DFT results

wurtzite GaN [P63mc], interstitial Pt, charge 0, atom: N with 4 Ga at 1.86 to 1.97 Å, 3.2 Å from the defect by r2SCAN ΔSCF (remark: such values missed their lab check) => N 1s core-level shift relative to the perfect crystal 0.20 eV, N 1s initial-state CLS vs. defect-free bulk 0.32 eV, final-state relaxation contribution to the N 1s BE shift from the perfect-lattice value -0.12 eV
F-terminated α-cristobalite SiO₂(101) (4.9 F/nm²), N atom (bonded to H and 2 C, and to Si of the surface) of intact adsorbed HNMe2, coverage 0.61 per nm² by HSE06 ΔSCF on r2SCAN+rVV10 geometries (remark: not checked against measurements) => core-level N 1s binding-energy shift (relative to N bonded to H and 2 C in gaseous HNMe2) 2.18 eV
clean (110) surface of RuAl, N atom (bonded to 3 F, and to Ru of the surface) of intact adsorbed NF3, coverage 1.00 per nm² by RPBE ΔSCF on r2SCAN+rVV10 geometries (remark: not checked against measurements; at best metastable, as a reacted form is lower) => XPS chemical shift of N 1s vs. N bonded to 3 F in NF₃(g) (adsorbate-free surface work function added) -5.48 eV
2H-AlN, Ga–vacancy defect pair (Ga_Al–V_N), charge +1, atom: N with 3 Al at 1.88 to 1.90 Å and 1 Ga at 1.96 Å, 2.0 Å from the defect by PBEsol ΔSCF on r2SCAN geometries (remark: such values missed their lab check) => N 1s core-level shift relative to the perfect crystal 0.45 eV
InGaZnO₄ [P2/m, no. 10], N–Si defect pair (N_O–Si_Ga), Ga and Zn ordered in rows, charge 0, on the O site with 2 Ga at 1.90 Å and 2 Zn at 1.99 to 2.34 Å, atom: N with 1 Si at 1.70 Å, 1 Ga at 1.93 Å and 2 Zn at 1.98 to 2.18 Å, part of the defect by PBEsol ΔSCF on r2SCAN geometries (remark: such values missed their lab check) => N 1s core-level binding energy shift relative to substitutional N on the O site in charge state -1 0.70 eV
hydroxylated (1̄11) face of monoclinic-phase ZrO₂ bearing 4.5 bridging OH groups per square nanometer, N atom (in C6H18N3Zr; bonded to 2 C and Zr) of the adsorbed product of the step O-H* + Zr(NMe2)4 → O-Zr(NMe2)3* + HNMe2, coverage 0.75 per nm² by r2SCAN ΔSCF on r2SCAN+rVV10 geometries (remark: not checked against measurements; the product may have lower forms) => N 1s binding energy shift with respect to N bound to 2 C and one Zr in gas-phase TDMAZr -0.58 eV, initial-state N 1s binding-energy shift vs. N bound to 2 C and Zr in Zr(NMe2)4(g) 0.30 eV, final-state (screening) part of the N 1s shift (relative to N bonded to 2 C and Zr in gaseous Zr(NMe2)4) -0.88 eV
bare Rh(111), N atom (bonded to N and C, and to Rh of the surface) of intact adsorbed benzotriazole, coverage 1.01 per nm² by RPBE ΔSCF on r2SCAN+rVV10 geometries (remark: not checked against measurements) => core-level N 1s binding-energy shift (relative to N bonded to N and C in gaseous benzotriazole, after adding the adsorbate-free surface's work function) -1.49 eV
bare (100)-oriented silicon surface with asymmetric dimers in a primitive (2×2) pattern, N atom (bonded to H and 2 C, and to Si of the surface) of intact adsorbed HNMe2, coverage 0.85 per nm² by PBEsol ΔSCF on r2SCAN+rVV10 geometries (remark: not checked against measurements) => core-level N 1s binding-energy shift (relative to N bonded to H and 2 C in gaseous HNMe2) 1.35 eV
beta-Si3N4 [P63/m], atom: N with 3 Si at 1.73 Å by r2SCAN ΔSCF (remark: such values missed their lab check) => ΔEB(N 1s) relative to the perfect-crystal N site average -0.30 eV
pristine W(110), N atom (in NH; bonded to H, and to 3 W of the surface) of reacted NH2 (split into NH (on W) and H (on W)), coverage 0.88 per nm² by r2SCAN ΔSCF on r2SCAN+rVV10 geometries (remark: not checked against measurements; other products may be lower) => XPS chemical shift of N 1s vs. N bonded to 3 H in NH₃(g) (adsorbate-free surface work function added) -3.17 eV, initial-state contribution to ΔCEBE(N 1s) w.r.t. N bonded to 3 H in an isolated NH₃ molecule, with the work function φ of the adsorbate-free slab added 1.89 eV, screening contribution ΔE_scr to the N 1s XPS shift from N with 3 H nearest neighbours in NH₃ vapour, after adding the surface's pre-adsorption work function -5.06 eV
clean m-HfO₂(1̄11), N atom (in C4H12NSi; bonded to H, C and Si, and to Hf of the surface) of reacted SiH2(NHtBu)2 (split into C4H12NSi (on Hf and O) and C4H10N (on Hf)), coverage 0.76 per nm² by r2SCAN ΔSCF on r2SCAN+rVV10 geometries (remark: not checked against measurements; other products may be lower) => core-level N 1s binding-energy shift (relative to N bonded to H, C and Si in gaseous SiH2(NHtBu)2) 1.01 eV, initial-state part of the N 1s shift (relative to N bonded to H, C and Si in gaseous SiH2(NHtBu)2) 2.24 eV, final-state (screening) part of the N 1s shift (relative to N bonded to H, C and Si in gaseous SiH2(NHtBu)2) -1.23 eV
Ir(111), with a quarter layer of O in fcc hollows (2×2), N atom (bonded to 2 C and Zr; N-C 1.37 to 1.45 Å, N-Zr 2.15 Å; one of 2 alike) of intact adsorbed ZrCp(NMe2)3, coverage 0.98 per nm² by PBEsol ΔSCF on r2SCAN+rVV10 geometries (remark: not checked against measurements) => N 1s BE shift (adsorbate-free surface WF added, ref. N bonded to 2 C and Zr in ZrCp(NMe2)3 gas) 0.20 eV